* MgAg2TiS4 (I-4): r2SCAN+D3(BJ)-ATM formation energy -1.05 eV atom⁻¹